bare W(110), tetrakis(dimethylamido)hafnium adsorbed on a full inhibitor layer of ethanol (bound by EtOH → C2H5O* + ½ H2; 6.7 per nm²), 1.48 nm² cell, gas at 10 Pa | transition-state theory on optB88-vdW//r²SCAN+rVV10 (remark: not checked against measurements; with estimated vibrations) | log10(θ) at adsorption-desorption equilibrium for the intact molecule, 250 °C, reactions ignored: -7.2